Simulation summary

Q: What does r2SCAN+rVV10 give for Ra2Ca2Sb2O (space group I4/mmm)?
A: The O quadrupolar coupling magnitude is 0.074 MHz and the highest zero-field quadrupole resonance frequency of the O nuclei is 0.022 MHz.

Task: estimate the r2SCAN+rVV10 result for the potassium lithium iodide K2Li3I5 (space group C2/m).
Answer: conduction-band effective mass 0.33 m₀

Task: estimate the DFT (r2SCAN) result for the Sc-Ru-Pt-Ga compound Sc3Ru2PtGa3 (space group P-62m).
Answer: DOS(E_F) (with SOC) 0.61 per eV per atom

Task: estimate the r2SCAN shifted to the HSE06 gap result for Sr7CaIr2O12 (space group R32).
Answer: theoretical onset–gap separation (E_onset − E_gap) 0.05 eV, direct absorption onset at α = 10 μm⁻¹ 1.47 eV, 589 nm absorption coefficient due to k-conserving transitions 1.7 per μm and ideal solar conversion efficiency of a 0.5 micron thick PV cell without phonon-assisted absorption 20.8 %

Task: estimate the DFT (r2SCAN) result for Y2Ag2Ge3 (space group Cmcm).
Answer: mean imaginary part of the interband dielectric function from 800 to 2500 nm 24

Q: What does r2SCAN+rVV10 give for C13H19AlCl2N2 (space group C2/c)?
A: The Al quadrupolar coupling magnitude is 6.86 MHz, the highest zero-field quadrupole resonance frequency of the Al nuclei is 1.89 MHz, the V_zz at the Cl nucleus is 11.1 ×10²¹ V/m², the asymmetry parameter of the electric field gradient at Cl is 0.20, the Cl quadrupolar coupling magnitude is 21.8 MHz and the highest zero-field quadrupole resonance frequency of the Cl nuclei is 11.0 MHz.

Task: estimate the DFT (r2SCAN) result for the Ti-Ni-Pd compound Ti8Ni3Pd (space group P4/mmm).
Answer: imaginary part of the interband dielectric function at 0.5 eV 54, imaginary part of the interband dielectric function at 0.75 eV 46, imaginary part of the interband dielectric function at 1 eV 38, imaginary part of the interband dielectric function at 1.25 eV 40, imaginary part of the interband dielectric function at 1.5 eV 37 and imaginary part of the interband dielectric function at 2 eV 24

Q: What does DFT (r2SCAN) give for the calcium nickel platinum boride Ca3Ni6PtB2 (space group R-3m)?
A: The number of electrons in occupied 3d states per Ni atom is 8.9, the occupied Ni 3d band center relative to the Fermi level is -2.05 eV, the number of electrons in occupied 5d states per Pt atom is 9.3, the occupied Pt 5d band center relative to the Fermi level is -3.43 eV, the number of electrons in occupied 2p states per B atom is 2.8 and the occupied B 2p band center relative to the Fermi level is -4.30 eV.

Q: What does DFT (r2SCAN) give for the hafnium phosphide Hf7P4 (space group C2/m)?
A: The density of states at the Fermi level is 0.43 per eV per atom.

Q: What does DFT (r2SCAN) give for the yttrium gallium silicide Y4Ga5Si2 (space group P2/m)?
A: The imaginary part of the interband dielectric function at 3 eV is 15 and the imaginary part of the interband dielectric function at 5 eV is 8.7.

Task: estimate the r2SCAN+U result for the dysprosium molybdenum oxide Dy5Mo2O12 (space group C2).
Answer: volume per atom 13 A^3/atom

Q: What does DFT (r2SCAN) give for PaCu4Al2 (space group I4/mmm)?
A: The DOS(E_F) (with SOC) is 0.63 per eV per atom.

Q: What does DFT (r2SCAN) give for the Ni-Cu-Al compound Ni6Cu3Al (space group P21/m)?
A: The V_zz at the Al nucleus is -0.78 ×10²¹ V/m², the asymmetry parameter of the electric field gradient at Al is 0.50, the Al quadrupolar coupling magnitude is 2.77 MHz and the highest zero-field quadrupole resonance frequency of the Al nuclei is 0.795 MHz.

Q: What does DFT (r2SCAN) give for the magnesium nickel boride MgNiB4 (space group Cmmm)?
A: The number of electrons in occupied 3d states per Ni atom is 8.6, the occupied Ni 3d band center relative to the Fermi level is -3.15 eV, the number of electrons in occupied 2p states per B atom is 2.8 and the occupied B 2p band center relative to the Fermi level is -4.85 eV.

Task: estimate the r2SCAN+rVV10 result for the potassium lead sulfide K2Pb2S3 (space group I213).
Answer: number of electrons in occupied 3p states per K atom 6.0, K 3p-band center vs. VBM (occupied states) -12.63 eV, number of electrons in occupied 6s states per Pb atom 1.8, Pb 6s-band center vs. VBM (occupied states) -6.90 eV, number of electrons in occupied 6p states per Pb atom 1.7 and number of electrons in occupied 3p states per S atom 4.9

Q: What does r2SCAN+rVV10 give for the rubidium rhenium chloride RbReCl6 (space group R-3)?
A: The mean atoms-in-molecules (AIM) basin volume for Rb is 27.0 Å^3, the mean atoms-in-molecules (AIM) basin volume for Re is 12.3 Å^3 and the mean atoms-in-molecules (AIM) basin volume for Cl is 27.5 Å^3.

Task: estimate the r2SCAN+SOC result for the thallium bismuth scandium sulfide Tl2BiScS4 (space group P2/m).
Answer: spin-splitting energy ΔE (VB) 0.00 meV, VB spin-splitting coefficient α 0.00 eV Å, SOC-induced conduction-band spin splitting 0.00 meV and linear spin-splitting coefficient of the conduction band 0.00 eV Å

Task: estimate the DFT (r2SCAN) result for the nickel tin selenide NiSnSe (space group Pca21).
Answer: stiffness matrix element C44 41.3 GPa, stiffness matrix element C55 58.2 GPa and stiffness matrix element C66 43.3 GPa

Q: What does DFT (r2SCAN) give for the Hf-V-Pd compound Hf2VPd (space group P4/mmm)?
A: The intraband plasma frequency is 2.71 eV, the Fermi-surface rms average of v_F is 2.46 ×10⁵ m/s, the ρλ is 18.6 ×10⁻¹⁶ Ω m², the lowest free-carrier plasma energy is 2.49 eV, the largest intraband plasma frequency is 2.81 eV and the ρλ product along the best axis is 16.9 ×10⁻¹⁶ Ω m².

Task: estimate the r2SCAN+rVV10 result for C5H5BBrF4N (space group C2/c).
Answer: electron DOS effective mass 5.6 m₀, effective density of states in the conduction band at 300 K 3.3e+20 per cm³, ΔE to next CB 0.00 eV, hole effective mass 3.8 m₀, hole density-of-states effective mass 6.1 m₀ and VB effective density of states at 300 K 3.8e+20 per cm³

Task: estimate the hybrid DFT (HSE06) result for the magnesium zirconium oxide MgZr4O9 (space group C2/m).
Answer: theoretical bandgap 5.3 eV

Q: What does DFT (r2SCAN) give for the Ca-Rh-In compound CaRh2In3 (space group Cmcm)?
A: The width of the photon-energy range with hyperbolic dispersion is 0.00 eV and the mean imaginary part of the interband dielectric function from 800 to 2500 nm is 32.

Task: estimate the DFT (r2SCAN) result for Al2(HPO3)3·4H2O (space group P21).
Answer: B/G 1.73, v_l 5.37 km/s, transverse acoustic velocity 3.07 km/s, mean acoustic wave velocity 3.41 km/s, Θ_D 474 K and glass limit of κ_lat 1.4 W/m·K

Task: estimate the r2SCAN shifted to the HSE06 gap result for the cobalt gallium sulfide CoGa2S4 (space group I-4).
Answer: refractive index perpendicular to the c axis at 589 nm 2.45 and refractive index n in the crystallographic c direction at λ = 589 nm 2.41

Task: estimate the DFT (r2SCAN) result for the lithium platinum hydride Li2PtH2 (space group Immm).
Answer: perceptual lightness L* 83, redness (a*) -2, yellowness (b*) 5 and CIELAB chroma 5

Q: What does r2SCAN+U+rVV10 give for the vanadium fluoride VF4 (space group Cmmm)?
A: The mean atoms-in-molecules (AIM) basin volume for V is 6.8 Å^3 and the mean atoms-in-molecules (AIM) basin volume for F is 13.7 Å^3.

Task: estimate the DFT (r2SCAN) result for Sc3Ru3SiSb2 (space group P-62m).
Answer: volume per atom 18 A^3/atom

Q: What does DFT (r2SCAN) give for the Cr-Pd-Au compound Cr2Pd9Au (space group P4/mmm)?
A: The V_zz at the Cr nucleus is 0.76 ×10²¹ V/m², the asymmetry parameter of the electric field gradient at Cr is 0.00, the Cr quadrupolar coupling magnitude is 2.74 MHz and the highest zero-field quadrupole resonance frequency of the Cr nuclei is 1.37 MHz.

Task: estimate the DFT (r2SCAN) result for the titanium nickel gallium carbide Ti3NiGa2C (space group Fd-3m).
Answer: mean atoms-in-molecules (AIM) basin volume for Ti 10.1 Å^3, mean atoms-in-molecules (AIM) basin volume for Ni 15.1 Å^3, mean atoms-in-molecules (AIM) basin volume for Ga 16.1 Å^3 and mean atoms-in-molecules (AIM) basin volume for C 13.9 Å^3

Task: estimate the DFT (r2SCAN) result for the actinium gallium iridium oxide AcGaIrO6 (space group P312).
Answer: ab-plane hole mass 4.0 m₀ and m*_h,∥c 8.0 m₀

Task: estimate the DFT (r2SCAN) result for the Hf-Rh-Al compound HfRh2Al5 (space group I4/mmm).
Answer: shear modulus μ 87.2 GPa, E 216 GPa, Poisson coefficient 0.24, D_calc 7.04 g/cm^3, K 137 GPa and universal anisotropy index (5G_V/G_R + K_V/K_R − 6) 0.28

Task: estimate the r2SCAN shifted to the HSE06 gap result for the cesium thallium neptunium oxide Cs3TlNp2O9 (space group P-3m1).
Answer: n_∞ 2.21, ion-clamped dielectric constant 4.90, real part of the complex refractive index at 589 nm 2.35, birefringence Δn at long wavelengths 0.006, birefringence value (Δn) at λ = 589 nm 0.014 and direct absorption onset at α = 1 μm⁻¹ 2.80 eV